First-principles data

DFT-LDA run on HfZr2Se6, two-dimensional (2D) nanosheet finished: a = 6.395 Å, mean nearest-neighbour (NN) spacing = 2.637 Å, distance between the outermost atomic planes = 3.132 Å
GGA-PBEsol run on monoclinic ZrTi4N5 (C2/m), -3% uniaxial strain along [010] finished: a = 10.15 Å, unit-cell edge length b = 2.934 Å, length of lattice vector c = 7.495 Å, volumetric mass density = 6.048 g/cm³, mean nearest-neighbour (NN) spacing = 2.077 Å, shortest Ti nearest-neighbour distance = 2.056 Å
GGA-PBEsol run on FePt (P-6m2), at 8 GPa finished: a = 2.666 Å, length of lattice vector c = 4.247 Å, volumetric mass density = 15.94 g/cm³, mean nearest-neighbour (NN) spacing = 2.623 Å, mean Fe-site bond distance (CN = 12) = 2.644 Å; vs lab value: FePt (tetraferroplatinum, P4/mmm) at ambient pressure: density = 15.07 g/cm³
GGA-PBE run on SnSi2O6 (C2), -1.2% biaxial strain in the (010) plane finished: a = 9.243 Å, unit-cell edge length b = 4.980 Å, length of lattice vector c = 5.692 Å, volumetric mass density = 3.433 g/cm³, mean nearest-neighbour (NN) spacing = 1.675 Å, shortest Si nearest-neighbour distance = 1.636 Å
DFT-LDA run on rhombohedral ScIn2GaO6 (R3) finished: a = 5.288 Å, length of lattice vector c = 14.09 Å, volumetric mass density = 6.430 g/cm³, mean nearest-neighbour (NN) spacing = 2.014 Å, shortest In nearest-neighbour distance = 2.091 Å, longest In–neighbour distance in the first coordination sphere = 2.258 Å
r2SCAN meta-GGA run on tetragonal In3PAs2 (I-4m2) finished: a = 4.271 Å, length of lattice vector c = 18.12 Å, volumetric mass density = 5.278 g/cm³, mean nearest-neighbour (NN) spacing = 2.606 Å
GGA-PBE run on orthorhombic BaCaTi2O6 (Amm2) finished: a = 7.843 Å, unit-cell edge length b = 5.633 Å, length of lattice vector c = 5.712 Å, volumetric mass density = 4.858 g/cm³, mean nearest-neighbour (NN) spacing = 2.026 Å, shortest Ba nearest-neighbour distance = 2.767 Å
GGA-PBEsol run on cubic NaMg4Sc (F-43m), -1.2% uniaxial strain along [111] finished: a = 8.376 Å, volumetric mass density = 1.867 g/cm³, mean nearest-neighbour (NN) spacing = 3.102 Å, shortest Sc nearest-neighbour distance = 3.448 Å, longest Sc–neighbour distance in the first coordination sphere = 3.638 Å, average strain perpendicular to the loading direction = 0.197 %